TaWSe3Te [P3m1] (+3% biaxial strain parallel to (0001), zero out-of-plane strain) was studied in rVV10, where its density of states within about 0.2 eV of the Fermi level equals 0.516 states/eV per atom, its energy relative to the unstrained cell equals 22.17 meV/atom and its mean in-plane stress, positive in tension equals 4.849 GPa.
HfPtNiZn [F-43m] (+2% biaxial strain parallel to (111), zero out-of-plane strain) was studied in DFT (PBEsol), where its density of states within about 0.2 eV of the Fermi level equals 0.574 states/eV per atom, its mean Fermi velocity equals 5.130 10⁵ m/s, its energy relative to the unstrained cell equals 14.32 meV/atom and its mean in-plane stress, positive in tension equals 7.323 GPa.
AuTeH [P-1] was studied in SCAN+rVV10, where its density of states within about 0.2 eV of the Fermi level equals 0.095 states/eV per atom.
VS [Pnma] was studied in MS0, where its density of states within about 0.2 eV of the Fermi level equals 0.808 states/eV per atom.
Within HSE06 hybrid DFT, Ti4Cr [I4/m] (+3% biaxial strain parallel to (001), zero out-of-plane strain) is found to have a density of states within about 0.2 eV of the Fermi level of 0.667 states/eV per atom, an energy relative to the unstrained cell of 24.89 meV/atom and a mean in-plane stress, positive in tension of 7.891 GPa.
Within HSE06 hybrid DFT, Ti3Ru5 [P-6m2] (same cell size and shape as Mo3Ru5) is found to have a density of states within about 0.2 eV of the Fermi level of 0.736 states/eV per atom.
W2IrNiCu2Al2 [P-4m2] was studied in HSE06 hybrid DFT, where its density of states within about 0.2 eV of the Fermi level equals 0.550 states/eV per atom.
In4NP2Bi [P3m1] was studied in TM (remark: doubtful), where its density of states within about 0.2 eV of the Fermi level equals 0.212 states/eV per atom.
ordered AuTe0.5S0.5 [Cmc21] was studied in AM05 (remark: doubtful: it relaxed to a cell whose proportions differ from the given one's by over 8%), where its density of states within about 0.2 eV of the Fermi level equals 0.270 states/eV per atom.
CrFe4Cu [F-43m] was studied in HSEsol, where its density of states within about 0.2 eV of the Fermi level equals 0.529 states/eV per atom, its spin polarisation near the Fermi level equals -45.02 % and its largest spin moment on one atom equals 3.841 μB.
Pt2Al3 [I4/mmm] (same cell size and shape as Ru2Al3) was studied in HSEsol, where its density of states within about 0.2 eV of the Fermi level equals 0.193 states/eV per atom.
Within DFT-LDA, Mn3Pt [P63/mmc] is found to have a density of states within about 0.2 eV of the Fermi level of 0.554 states/eV per atom.
Hf2Ge [I4/mcm] (-0.5% axial strain in the [110] direction) was studied in DFT (PBEsol), where its density of states within about 0.2 eV of the Fermi level equals 0.394 states/eV per atom, its energy relative to the unstrained cell equals 0.320 meV/atom and its uniaxial stress, positive in tension equals -1.107 GPa.
LaScZn2 [Fm-3m] was studied in vdW-DF3-opt1 (remark: doubtful: the average over energy may be far from the value at the Fermi level itself, and can even change the other way), where its density of states within about 0.2 eV of the Fermi level equals 1.204 states/eV per atom.
Within DFT (PBEsol), ZnFeSb [P4/nmm] (remark: doubtful: two programs disagree under PBEsol) is found to have a density of states within about 0.2 eV of the Fermi level of 0.742 states/eV per atom.
Within HSE06 hybrid DFT, Sc2Ni2Si [Immm] (under biaxial strain of -0.75% in the (001) plane) is found to have a density of states within about 0.2 eV of the Fermi level of 0.474 states/eV per atom, an energy relative to the unstrained cell of 1.497 meV/atom and a mean in-plane stress, positive in tension of -1.998 GPa.
ordered PtSi0.5Ge1.5 [P3m1] (same cell size and shape as Sn2SiGe3) was studied in optB88-vdW (remark: doubtful: a control may not isolate what it is meant to, or may not be quite as described), where its density of states within about 0.2 eV of the Fermi level equals 0.384 states/eV per atom.
Within r2SCAN meta-GGA, RuCo2GeSi2 [P4mm] is found to have a density of states within about 0.2 eV of the Fermi level of 0.218 states/eV per atom, a spin polarisation near the Fermi level of 9.23 % and a largest spin moment on one atom of 0.985 μB.
HfPt5Al [P4/mmm] was studied in M11-L, where its density of states within about 0.2 eV of the Fermi level equals 0.220 states/eV per atom.
ordered NaZnGe0.5Sn0.5 [P-6m2] was studied in SCAN+rVV10 (remark: doubtful), where its density of states within about 0.2 eV of the Fermi level equals 0.329 states/eV per atom.
Rh7Co [Fm-3m] was studied in SCAN+rVV10 (remark: not the ground state), where its density of states within about 0.2 eV of the Fermi level equals 1.070 states/eV per atom, its spin polarisation near the Fermi level equals -4.51 % and its largest spin moment on one atom equals 2.274 μB.
In4NAs3 [Amm2] (under biaxial strain of -1.5% in the (001) plane) was studied in r2SCAN meta-GGA, where its density of states within about 0.2 eV of the Fermi level equals 0.120 states/eV per atom, its energy relative to the unstrained cell equals 2.709 meV/atom and its mean in-plane stress, positive in tension equals -1.190 GPa.
MgZr3N [Pmmm] (under biaxial strain of -2.4% in the (100) plane) was studied in optB88-vdW, where its density of states within about 0.2 eV of the Fermi level equals 0.547 states/eV per atom.
EuPtSn2Si [I4mm] was studied in HISS, where its density of states within about 0.2 eV of the Fermi level equals 0.210 states/eV per atom, its spin polarisation near the Fermi level equals 2.38 % and its largest spin moment on one atom equals 6.992 μB.